1. FeTa2O6 in P42/mnm: r2SCAN+U and HSE06 highest polar longitudinal frequency 876 cm-1
2. AgInTeSe in Cc: r2SCAN and r2SCAN+rVV10 highest polar longitudinal frequency 220 cm-1